DFT results

r²SCAN with semicore states gives an O atom (bonded to 2 In and 2 Zn at 1.90 to 2.19 Å) in amorphous In-Ga-Zn-O (In:Ga:Zn = 2:1:2) (defect-free, quenched sample 7) (remark: such values missed their lab check; a learned potential made the glass) a ¹⁷O QCC (C_Q) of 4.25 MHz.
LAK on r²SCAN geometries gives an O atom (bonded to 1 In, 1 Ga and 2 Zn at 1.87 to 2.30 Å) in amorphous In-Ga-Zn-O (In:Ga:Zn = 1:1:2) (defect-free, quenched sample 7) (remark: such values missed their lab check; a learned potential made the glass) a ¹⁷O QCC (C_Q) of -3.09 MHz.
HSE06 on r²SCAN geometries gives an O atom (bonded to 1 Ga and 3 Zn; 3.93 Å from the defect) at an O vacancy holding two H (charge +2; as one H on metal and a hydroxyl; the missing O was bonded to 1 Ga and 3 Zn; nearest metals Zn at 1.7 Å, Zn at 2.0 Å, Zn at 2.9 Å, Ga at 3.0 Å and Zn at 3.1 Å) in amorphous gallium-zinc oxide (1:2 Ga:Zn) (remark: such values missed their lab check; a learned potential made the glass; includes a lasting rearrangement of the glass) a ¹⁷O QCC (C_Q) of -3.06 MHz.
r²SCAN with semicore states gives an O atom (bonded to 3 Ga at 1.85 to 2.05 Å) in amorphous gallium-zinc oxide (5:1 Ga:Zn) (defect-free, quenched sample 5) (remark: such values missed their lab check; a learned potential made the glass) a ¹⁷O QCC (C_Q) of 5.80 MHz.
HSE06 on r²SCAN geometries gives an O atom (bonded to 1 In and 2 Zn; 3.14 Å from the defect) at an O vacancy with one H 3.4 Å away (charge -1; as H on metal; the missing O was bonded to 3 In and 1 Zn; the metals nearest to the vacant site are In at 1.7 Å, In at 2.0 Å, In at 2.4 Å, In at 2.5 Å and Zn at 3.7 Å) in amorphous indium-zinc oxide (5:1 In:Zn) (remark: such values missed their lab check; a learned potential made the glass; the structure isn't a minimum in HSE06; it may ionize in a larger cell; metals trap two of the electrons, and in HSE06 such forms are almost never as stable as charge +1) a ¹⁷O QCC (C_Q) of 4.10 MHz.
LAK on r²SCAN geometries gives an O atom (bonded to 2 Ga and 1 Zn; 3.42 Å from the defect) at an O vacancy (charge +2; the missing O was bonded to 2 Ga and 1 Zn; nearest metals Ga at 2.7 Å, Ga at 3.2 Å, Ga at 3.3 Å, Zn at 3.4 Å and Ga at 3.5 Å) in amorphous gallium-zinc oxide (1:1 Ga:Zn) (remark: such values missed their lab check; a learned potential made the glass; includes a lasting rearrangement of the glass) a ¹⁷O QCC (C_Q) of 3.76 MHz.
r2SCAN meta-GGA gives an O atom (bonded to 3 Ga; 3.98 Å from the defect) at an O vacancy holding one H (charge +1; as H on metal; the missing O was bonded to 3 Ga; nearest metals Ga at 1.7 Å, Ga at 2.1 Å, Ga at 2.2 Å, Ga at 3.4 Å and Ga at 3.6 Å) in amorphous indium-gallium oxide (1:5 In:Ga) (remark: such values missed their lab check; a learned potential made the glass; the structure isn't a minimum in HSE06) a ¹⁷O QCC (C_Q) of 6.22 MHz and an asymmetry ηQ of the quadrupole coupling tensor of 0.37.
HSE06 on r²SCAN geometries gives an O atom (neighbours Ga at 1.82 Å (which has 4 O), Ga at 1.88 Å (4 O), Zn at 2.03 Å (5 O); 3.13 Å from the defect) at an O vacancy (charge 0; the missing O was bonded to 2 Ga and 1 Zn; nearest metals Ga at 1.6 Å, Ga at 1.9 Å, Zn at 2.6 Å, Ga at 3.0 Å and Ga at 3.1 Å) in amorphous In-Ga-Zn-O (In:Ga:Zn = 1:2:1) (remark: such values missed their lab check; a learned potential made the glass) a ¹⁷O QCC (C_Q) of 6.01 MHz and an asymmetry ηQ of the quadrupole coupling tensor of 0.08.
HSE06 on r²SCAN geometries predicts that an O atom (bonded to 3 Ga; 3.29 Å from the defect) at interstitial H (charge -1; as H on metal; nearest metals Ga at 1.6 Å, Ga at 1.9 Å, Ga at 2.9 Å, Ga at 3.0 Å and Ga at 3.4 Å) in amorphous Ga2O3 (remark: such values missed their lab check; a learned potential made the glass; usually not the lowest form at this charge; includes a lasting rearrangement of the glass) has a ¹⁷O QCC (C_Q) of 5.76 MHz.
LAK on r²SCAN geometries gives an O atom (bonded to 2 In and 2 Zn; 3.15 Å from the defect) at an O vacancy (charge +2; the missing O was bonded to 1 In and 1 Ga; nearest metals In at 2.3 Å, Zn at 2.9 Å, Ga at 3.1 Å, In at 3.2 Å and In at 3.3 Å) in amorphous InGaZnO4 (cooled at 3 K/ps) (remark: such values missed their lab check; a learned potential made the glass; includes a lasting rearrangement of the glass) a ¹⁷O QCC (C_Q) of -2.33 MHz.
r2SCAN meta-GGA gives an O atom (neighbours Ga at 1.85 Å (which has 3 O), Ga at 1.92 Å (5 O), Ga at 1.99 Å (5 O); 3.5 Å from the defect) at an O vacancy holding one H (charge -1; as H on metal; the missing O was bonded to 2 Ga and 2 Zn; nearest metals Ga at 1.8 Å, Zn at 2.1 Å, Zn at 2.1 Å, Ga at 2.4 Å and Ga at 3.3 Å) in amorphous gallium-zinc oxide (2:1 Ga:Zn) (remark: such values missed their lab check; a learned potential made the glass; metals trap two of the electrons; includes a lasting rearrangement of the glass) a ¹⁷O QCC (C_Q) of 3.48 MHz and an asymmetry ηQ of the quadrupole coupling tensor of 0.61.
r²SCAN with semicore states gives an O atom (bonded to 2 Ga and 1 Zn at 1.83 to 1.98 Å) in amorphous In-Ga-Zn-O (In:Ga:Zn = 2:3:1) (defect-free, quenched sample 5) (remark: such values missed their lab check; a learned potential made the glass) a ¹⁷O QCC (C_Q) of 6.12 MHz.
r2SCAN meta-GGA predicts that an O atom (bonded to 2 In, 1 Ga and 1 Zn; 2.76 Å from the defect) at an O vacancy (charge 0; the missing O was bonded to 1 In and 2 Ga; nearest metals Ga at 1.1 Å, Ga at 1.7 Å, In at 2.6 Å, In at 3.0 Å and Zn at 3.3 Å) in amorphous In-Ga-Zn oxide (In:Ga:Zn = 2:1:1) (remark: such values missed their lab check; a learned potential made the glass; the sign means little, as η is near 1) has a ¹⁷O QCC (C_Q) of -3.35 MHz and an asymmetry ηQ of the quadrupole coupling tensor of 0.94.
HSE06 on r²SCAN geometries gives an O atom (bonded to 2 In, 1 Ga and 1 Zn; 2.90 Å from the defect) at an O vacancy (charge 0; the missing O was bonded to 2 In and 2 Zn; nearest metals In at 1.6 Å, Zn at 1.8 Å, In at 2.3 Å, Zn at 2.5 Å and Zn at 3.4 Å) in amorphous In-Ga-Zn oxide (In:Ga:Zn = 2:1:3) (remark: such values missed their lab check; a learned potential made the glass) a ¹⁷O QCC (C_Q) of 1.77 MHz.
LAK on r²SCAN geometries predicts that an O atom (bonded to 1 In and 3 Zn; 2.94 Å from the defect) at an O vacancy holding two H (charge +2; as one H on metal and a hydroxyl; the missing O was bonded to 4 Zn; nearest metals Zn at 1.9 Å, Zn at 1.9 Å, Zn at 2.1 Å, Zn at 3.2 Å and Zn at 3.4 Å) in amorphous In-Zn oxide (In:Zn = 1:3) (remark: such values missed their lab check; a learned potential made the glass) has a ¹⁷O QCC (C_Q) of 2.93 MHz.
HSE06 on r²SCAN geometries gives an O atom (bonded to 3 Ga; 3.68 Å from the defect) at an O vacancy with one H 3.9 Å away (charge -1; as H on metal; the missing O was bonded to 2 Ga and 1 Zn; the metals nearest to the vacant site are Zn at 1.2 Å, Ga at 1.8 Å, Ga at 2.2 Å, Zn at 3.1 Å and Zn at 3.6 Å) in amorphous In-Ga-Zn-O (In:Ga:Zn = 1:3:2) (remark: such values missed their lab check; a learned potential made the glass; metals trap two of the electrons, and in HSE06 such forms are almost never as stable as charge +1; includes a lasting rearrangement of the glass) a ¹⁷O QCC (C_Q) of 5.42 MHz.
HSE06 on r²SCAN geometries gives an O atom (bonded to 2 In and 1 Ga; 3.72 Å from the defect) at an O vacancy holding one H (charge -1; as H on metal; the missing O was bonded to 2 In and 2 Ga; nearest metals In at 1.9 Å, Ga at 1.9 Å, Ga at 2.1 Å, In at 2.6 Å and Ga at 3.5 Å) in amorphous indium-gallium oxide (2:1 In:Ga) (remark: such values missed their lab check; a learned potential made the glass; metals trap two of the electrons, and in HSE06 such forms are almost never as stable as charge +1) a ¹⁷O QCC (C_Q) of 5.06 MHz.
LAK on r²SCAN geometries gives an O atom (bonded to 1 In and 2 Ga; 2.97 Å from the defect) at an O vacancy (charge 0; the missing O was bonded to 3 Ga; nearest metals Ga at 1.5 Å, Ga at 1.7 Å, Ga at 2.5 Å, Ga at 3.3 Å and Ga at 3.5 Å) in amorphous In-Ga-Zn-O (In:Ga:Zn = 1:4:1) (remark: such values missed their lab check; a learned potential made the glass) a ¹⁷O QCC (C_Q) of 4.88 MHz.
LAK on r²SCAN geometries gives an O atom (bonded to 4 Zn; 3.41 Å from the defect) (the higher in coupling of 2 such) at interstitial H (charge +1; as a hydroxyl; nearest metals Zn at 2.2 Å, Zn at 2.4 Å, Zn at 2.6 Å, Zn at 2.7 Å and In at 2.8 Å) in amorphous In-Zn oxide (In:Zn = 1:5) (remark: such values missed their lab check; a learned potential made the glass) a ¹⁷O QCC (C_Q) of 3.05 MHz.
r2SCAN meta-GGA gives an O atom (bonded to 1 In, 1 Ga and 1 Zn; 2.71 Å from the defect) at an O vacancy holding two H (charge +2; as one H on metal and a hydroxyl; the missing O was bonded to 3 In and 1 Zn; nearest metals In at 2.2 Å, In at 2.4 Å, Zn at 2.5 Å, In at 3.1 Å and In at 3.2 Å) in amorphous In-Ga-Zn oxide (In:Ga:Zn = 1:3:6) (remark: such values missed their lab check; a learned potential made the glass) a ¹⁷O QCC (C_Q) of 3.41 MHz and an asymmetry ηQ of the quadrupole coupling tensor of 0.40.
r2SCAN meta-GGA predicts that an O atom (bonded to 3 In and 1 Zn; 3.19 Å from the defect) at interstitial H (charge -1; as a hydroxyl; nearest metals In at 2.5 Å, In at 2.6 Å, In at 2.8 Å, In at 2.9 Å and In at 3.3 Å) in amorphous indium-zinc oxide (1:2 In:Zn) (remark: such values missed their lab check; a learned potential made the glass; metals trap two of the electrons, and in HSE06 such forms are almost never as stable as charge +1; includes a lasting rearrangement of the glass) has a ¹⁷O QCC (C_Q) of -2.80 MHz and an asymmetry ηQ of the quadrupole coupling tensor of 0.75.
LAK on r²SCAN geometries predicts that an O atom (bonded to 1 In and 3 Zn; 2.82 Å from the defect) at an O vacancy with one H 4.2 Å away (charge -1; as H on metal; the missing O was bonded to 1 In and 3 Zn; the metals nearest to the vacant site are Ga at 1.5 Å, In at 1.8 Å, Zn at 2.5 Å, Zn at 2.6 Å and Zn at 3.3 Å) in amorphous In-Ga-Zn-O (In:Ga:Zn = 1:1:4) (remark: such values missed their lab check; a learned potential made the glass; metals trap two of the electrons, and in HSE06 such forms are almost never as stable as charge +1) has a ¹⁷O QCC (C_Q) of -1.82 MHz.
LAK on r²SCAN geometries predicts that an O atom (bonded to 1 In and 2 Ga; 2.78 Å from the defect) at interstitial H (charge -1; as a hydroxyl; nearest metals Ga at 2.3 Å, Ga at 2.6 Å, In at 2.6 Å, Ga at 2.6 Å and In at 2.7 Å) in amorphous In-Ga oxide (In:Ga = 1:1) (remark: such values missed their lab check; a learned potential made the glass; metals trap two of the electrons, and in HSE06 such forms are almost never as stable as charge +1; includes a lasting rearrangement of the glass) has a ¹⁷O QCC (C_Q) of 5.81 MHz.
LAK on r²SCAN geometries gives an O atom (bonded to 3 In; to 3 In and 1 Zn without the defect; 2.28 Å from the defect) at an O vacancy (charge +2; the missing O was bonded to 3 In; nearest metals In at 2.3 Å, In at 2.4 Å, In at 2.8 Å, In at 3.6 Å and In at 3.6 Å) in amorphous In-Ga-Zn-O (In:Ga:Zn = 4:1:1) (remark: such values missed their lab check; a learned potential made the glass; includes a lasting rearrangement of the glass) a ¹⁷O QCC (C_Q) of 3.96 MHz.
HSE06 on r²SCAN geometries predicts that an O atom (neighbours Ga at 1.96 Å (which has 5 O), Ga at 1.98 Å (5 O), In at 2.23 Å (5 O), In at 2.29 Å (5 O); 3.21 Å from the defect) at interstitial H (charge -1; as H on metal; nearest metals Ga at 1.8 Å, In at 2.1 Å, In at 2.4 Å, In at 3.3 Å and Ga at 3.5 Å) in amorphous indium-gallium oxide (1:2 In:Ga) (remark: such values missed their lab check; a learned potential made the glass; usually not the lowest form at this charge; includes a lasting rearrangement of the glass) has a ¹⁷O QCC (C_Q) of -2.08 MHz and an asymmetry ηQ of the quadrupole coupling tensor of 0.25.
HSE06 on r²SCAN geometries predicts that an O atom (bonded to 4 In; 2.88 Å from the defect) at interstitial H (charge -1; as a hydroxyl; nearest metals In at 2.6 Å, In at 2.6 Å, In at 2.7 Å, In at 2.7 Å and In at 3.1 Å) in amorphous indium-gallium oxide (3:1 In:Ga) (remark: such values missed their lab check; a learned potential made the glass; metals trap two of the electrons, and in HSE06 such forms are almost never as stable as charge +1; includes a lasting rearrangement of the glass) has a ¹⁷O QCC (C_Q) of 4.17 MHz.
LAK on r²SCAN geometries gives an O atom (bonded to 1 In, 1 Ga and 1 Zn; 3.03 Å from the defect) at an O vacancy with one H 2.3 Å away (charge -1; as H on metal; the missing O was bonded to 3 In and 1 Ga; the metals nearest to the vacant site are Ga at 1.8 Å, In at 2.1 Å, In at 2.3 Å, In at 2.7 Å and Zn at 3.0 Å) in amorphous In-Ga-Zn-O (In:Ga:Zn = 3:1:2) (remark: such values missed their lab check; a learned potential made the glass; the structure isn't a minimum in HSE06; it may ionize in a larger cell; metals trap two of the electrons, and in HSE06 such forms are almost never as stable as charge +1) a ¹⁷O QCC (C_Q) of 4.74 MHz.
HSE06 on r²SCAN geometries predicts that an O atom (bonded to 4 In; 3.20 Å from the defect) at interstitial H (charge -1; as a hydroxyl; nearest metals In at 2.5 Å, In at 2.6 Å, In at 2.8 Å, In at 2.8 Å and In at 3.0 Å) in amorphous In₂O₃ (remark: such values missed their lab check; a learned potential made the glass; it may ionize in a larger cell; metals trap two of the electrons, and in HSE06 such forms are almost never as stable as charge +1; includes a lasting rearrangement of the glass) has a ¹⁷O QCC (C_Q) of -2.29 MHz.
r2SCAN meta-GGA gives an O atom (bonded to 1 In and 2 Ga; 3.82 Å from the defect) at interstitial H (charge -1; as a hydroxyl; nearest metals Ga at 2.5 Å, In at 2.7 Å, Ga at 2.7 Å, In at 2.9 Å and Ga at 3.1 Å) in amorphous In-Ga-Zn-O (In:Ga:Zn = 3:1:1) (remark: such values missed their lab check; a learned potential made the glass; it may ionize in a larger cell; metals trap two of the electrons, and in HSE06 such forms are almost never as stable as charge +1; includes a lasting rearrangement of the glass) a ¹⁷O QCC (C_Q) of 4.56 MHz and an asymmetry ηQ of the quadrupole coupling tensor of 0.84.
r2SCAN meta-GGA gives an O atom (bonded to 4 Zn; 2.75 Å from the defect) at interstitial H (charge -1; as H on metal; nearest metals Zn at 1.6 Å, Zn at 1.6 Å, Zn at 2.8 Å, Zn at 2.9 Å and Zn at 3.2 Å) in amorphous Ga-Zn oxide (Ga:Zn = 1:5) (remark: such values missed their lab check; a learned potential made the glass; usually not the lowest form at this charge; includes a lasting rearrangement of the glass) a ¹⁷O QCC (C_Q) of -2.66 MHz and an asymmetry ηQ of the quadrupole coupling tensor of 0.30.
LAK on r²SCAN geometries predicts that an O atom (bonded to 3 In and 1 Zn; 2.62 Å from the defect) at an O vacancy holding two H (charge +2; as one H on metal and a hydroxyl; the missing O was bonded to 4 In; nearest metals In at 1.9 Å, In at 2.0 Å, In at 2.4 Å, In at 2.6 Å and In at 3.3 Å) in amorphous indium-zinc oxide (2:1 In:Zn) (remark: such values missed their lab check; a learned potential made the glass; includes a lasting rearrangement of the glass) has a ¹⁷O QCC (C_Q) of 4.76 MHz.